Calculated properties

| Formula | Space group | System | Functional | Remark | Result |
|---|---|---|---|---|---|
| Ge1 N4 Si2 | Pm | neutral Si vacancy defect (site 1 of 4), 28-atom supercell, elemental reference states | DFT-PBE | doubtful: it includes the strain energy of another functional's geometry | formation energy 11.2 eV |
| As1 Ga1 In2 N2 | C2 | Se dopant on a N site (next to 2 Ga and 2 In), site fraction 1/10 | SevenNet-0 (machine-learned potential) | - | substitution energy -1.0 eV |
| As3 Ga3 In1 Sb1 | Cm | - | DFT-r2SCAN | - | mean electron effective mass 0.03 electron masses |
| BaBiO2Br | I4mm | (100) surface, 6.1 Å film | DFT-PBEsol | - | electron affinity 3.2 eV |
| Te | Pm-3m | neutral Te vacancy, 32-atom cell | DFT-PBE | - | density of states within about 0.4 eV of the Fermi level 0.595 states/eV per atom |
| AgP2 | P21/c | (001) surface, 18.1 Å film | r²SCAN+D4 | - | calculated band gap 0.3 eV |
| Al8 As4 N2 P1 Sb1 | Fmm2 | - | DFT-r2SCAN | - | mean distance from P to its 4 nearest neighbours 2.354 Å |
| As1 Rh1 Se3 | C2/m | - | r²SCAN+rVV10 | doubtful: it includes the strain energy of another functional's geometry | formation energy -0.3 eV per atom |
| Al4 O10 Ti1 Zr1 | Amm2 | - | SevenNet-0 (machine-learned potential) | - | volume 11 Å³ per atom |
| O5 Ta2 | Cmmm | (010) facet, thickness t = 13.0 Å | HSE06@PBE | - | ionization potential 6.8 eV |
| tetragonal SiS2 | I-42d | neutral S vacancy defect, 30 atoms/cell | DFT-PBE | - | mean outward shift of the defect site's first shell of neighbours -0.347 Å; largest shift of a host atom 0.579 Å |
| Al2 As5 Ga2 In1 | Cm | (010) facet, thickness t = 4.1 Å | DFT-r2SCAN | doubtful: it includes the strain energy of another functional's geometry | surface energy 0.6 J/m² |
| TiMoSeTe3 | P3m1 | - | DFT (LDA) | - | calculated widest gap near the Fermi level 0.216 eV; calculated gap between filled and empty levels 0.000 eV |
| HT-clinoenstatite MgSiO3 | - | (001) facet, thickness t = 9.9 Å | DFT-PBE | - | ionization potential 6.2 eV |
| Ga1 In1 Mg1 O4 | R3m | - | DFT-PBEsol | - | volume 12 Å³ per atom |
| Ni1 Pd1 | R-3m | (11-20) facet, thickness t = 6.6 Å | DFT (LDA) | - | net magnetic moment 0.5 μB per atom |
| Ge1 O4 Si1 | Cc | (010) facet, thickness t = 8.9 Å | DFT-PBEsol | - | electron affinity 5.7 eV |
| Nb1 Se2 | P63/mmc | 2D sheet, 3 ML | rev-vdW-DF2 | - | work function 5.2 eV |
| A-type Lu2O3 | - | Pb dopant on a Lu site, 1-in-12 doping, with -1.5% equibiaxial strain parallel to (0001) | DFT-PBE | doubtful: it includes the strain energy of another functional's geometry | substitution energy 7.5 eV |
| Ge1 Mg1 O6 Sn1 Zn1 | R3 | Ag dopant on a Mg site, site fraction 1/4 | PW91 | doubtful: it includes the strain energy of another functional's geometry | substitution energy 6.7 eV |
| Mg1 O4 Zn3 | Pm-3m | - | rigid-ion Morse (force field) | - | highest zone-centre vibration of the computed cell 669.2 cm⁻¹; energy of mixing from MgO and ZnO in the Fm-3m structure 2.578 meV/atom |
| Ba3 Nb1 O9 Sr1 Ta1 | P3m1 | - | MACE-MPA-0+D3(BJ) (machine-learned potential) | - | highest zone-centre vibration of the computed cell 814.3 cm⁻¹; energy of mixing from Ba3SrNb2O9 and Ba3SrTa2O9 in the P-3m1 structure -1.131 meV/atom |
| SnS2 | - | sheet | AM05 | - | electron affinity 5.2 eV |
| SnSi2Ge3 | P3m1 | (11-20) surface, 6.1 Å film, hydrogen-capped | DFT-PBEsol | - | distance between the film's outermost nuclei other than H 4.245 Å; shortest distance between two atoms other than H 2.393 Å |
| L21 Ru2FeSn | - | (110) facet, thickness t = 4.3 Å | DFT-PBEsol | - | density of states within about 0.2 eV of the Fermi level 1.432 states/eV per atom; spin polarisation near the Fermi level 19.46 %; largest spin moment on one atom 2.529 μB |
| α-Sn | Fd-3m | substitutional B, site fraction 1/32 | LAK | - | density of states within about 0.4 eV of the Fermi level 0.100 states/eV per atom |
| ScInSe3 | P3m1 | sheet, 1 layer | rev-vdW-DF2 | doubtful | ionization potential 5.0 eV |
| Pd1 S6 Ta2 | C2/m | - | rSCAN | - | density of states within about 0.2 eV of the Fermi level 0.099 states/eV per atom |
| Al4 Ba1 | Immm | -3% biaxial strain in the (100) plane | DFT-PBE | - | density of states within about 0.4 eV of the Fermi level 0.288 states/eV per atom |
| Al1 Ti1 | - | (110)-oriented film, approximately 8 Å thick, {100} in cubic notation, with platinum replacing the outermost aluminum | DFT-PBE | - | mean distance to the nearest neighbour 2.687 Å; height between the outermost atoms 6.056 Å; distance from a replaced site to the nearest atom of the rest of the film 2.617 Å |
| AlCl3 | - | sheet | DFT-r2SCAN | - | ionization potential 8.3 eV |
| Cd2 S1 Se1 | R-3m | (11-20) facet, thickness t = 7.8 Å | DFT-r2SCAN | - | surface energy 0.6 J/m² |